Simulation summary

compound	system	theory	remark	d(Ge–S) between the attacked and leaving atoms [Å]	Ge···O separation of the attacked centre and the guest molecule's O [Å]	d(O_molecule–H_transferred) [Å]	d(S_leaving–H_transferred) [Å]
a-GeS₂	reaction Ge-S + H2O → Ge-OH + H-S of one molecule with one Ge-S bond, post-reaction structure for a 2.23 Å scissile bond chosen as representative, where the attacked germanium had 4 S ligands and the leaving sulfur bound 2 Ge at 109° to the bond	r²SCAN+rVV10	a learned potential made the glass	3.70	1.79	2.05	1.35